Formula  Symmetry  Method  ΔH_f [eV per atom]
calcite-type AlBO3  R-3c  HSE06 hybrid DFT  -2.8